Computed values

Q: What does RPBE//rev-vdW-DF2 give for HI* + Cl* → HCl* + I* over Ru(0001) at an Cl precoverage of 7.9 per nm² (1.02 nm² cell) (remark: the barrier may be too high, as the path starts above the reactants' lowest state; it binds differently on the clean surface)?
A: The coverage-induced shift of the transition-state energy from its clean-surface value, both relative to the gas phase is 3.37 eV.

Q: What does RPBE//rev-vdW-DF2 give for the elementary step SiI* + * → I* + Si* on Mo(110) with 16.9 Si/nm² pre-adsorbed (1.12 nm² cell) (remark: the barrier may be too high, as the path starts above the reactants' lowest state; the saddle has no imaginary mode on a rigid slab; the clean surface's value is doubtful)?
A: The coverage-induced shift of the transition-state energy from its clean-surface value, both relative to the gas phase is 1.62 eV.

Task: estimate the r²SCAN+rVV10//rev-vdW-DF2 result for the reaction RhCp(CO)2* + H* → Rh(CO)2* + CpH* on Rh(111) precovered with 5.1 H per nm² (1.57 nm² cell) (remark: the same calculation in rev-vdW-DF2 missed its lab check on clean surfaces' barriers; the clean surface's value is doubtful; only an estimate, as no saddle converged; the slab's lower magnetic state isn't used; the clean surface's cell may differ in width).
Answer: coverage-induced shift of the transition-state energy from its clean-surface value, both relative to the gas phase 1.35 eV

Task: estimate the RPBE//rev-vdW-DF2 result for the reaction AlH3(N(CH3)3)* → AlH3* + N(CH3)3* on Ir(111) precovered with 11.6 F per nm² (1.03 nm² cell) (remark: only an estimate, as no saddle converged; the clean surface's value is doubtful).
Answer: coverage-induced shift of the transition-state energy from its clean-surface value, both relative to the gas phase -1.16 eV